Calculated properties

compound, symmetry, method, density [g/cm³], energy above competing phases [meV/atom], cohesive energy [eV/atom], states at Fermi level [per eV per atom]
tetragonal W2Si, "I4/mcm, tetragonal", r²SCAN, 15.20, 21, 7.00, 0.54
monoclinic V5Te8, "C2/m, monoclinic", r²SCAN, 6.42, 18, 3.75, 0.40